According to HSE06, tetragonal Rb2AuH5 in I4mm, No. 107 has a calculated band gap Eg of 2.6 eV. According to OFR2, Al2B in P-3m1 has a cell volume per atom of 13 Å³/atom. At the MACE-MPA-0 (machine-learned potential) level, rhombohedral Zr2GeC in R3m, No. 160 (in the Ti2GeC lattice) shows a lowest ω_opt(Γ) (< 0 if imaginary) of 168.4 1/cm. According to evGW0@r²SCAN, rhombohedral Sr2BiSbO6 in R-3, No. 148 has a calculated band gap Eg of 3.8 eV. According to r2SCAN, kesterite Cu2ZnGeTe4 ((001) in-plane biaxial strain of -1%) has a unit cell dimension a of 5.962 angstrom, a length of lattice vector c of 12.12 angstrom, a volumetric mass density of 5.976 g/cm3, an average nearest-neighbor distance ⟨dNN⟩ of 2.572 angstrom, a minimum first-shell distance around Te of 2.548 angstrom and a distance from tellurium to the furthest atom in its first coordination sphere of 2.639 angstrom. As measured, unstrained Cu2ZnGeTe4 (stannite, I-42m) has a density of 6.067 g/cm³ (300 K, X-ray). At the vdW-DF-cx level, cubic CoMn in Pm-3m, No. 221 shows a calculated band gap Eg of 0.0 eV. At the PBEsol level, monoclinic ordered Mg0.5Cd0.5S in Pm, No. 6 shows an ε∞ (isotropic average) of 4.775 and a long-wavelength refractive index n∞ averaged over polarisation directions of 2.185. According to HISS, tetragonal HfTi2InB in P4/mmm, No. 123 has a cell volume per atom of 17 Å³/atom. According to PBEsol, rhombohedral AuRhO2 in R-3m, No. 166 has a cell volume per atom of 12 Å³/atom. At the LDA level, tetragonal HfTiMnRh in P4mm, No. 99 shows a cell volume per atom of 14 Å³/atom. At the HSE06 level, LaAu2Cd2 in Fmmm shows a calculated band gap Eg of 0.0 eV. According to r2SCAN, orthorhombic CdZnSeTe in I2_12_12_1, No. 24 (at 8 gigapascals) (remark: without LO-TO splitting) has a maximum zone-center phonon frequency (no LO-TO splitting) of 249 1/cm.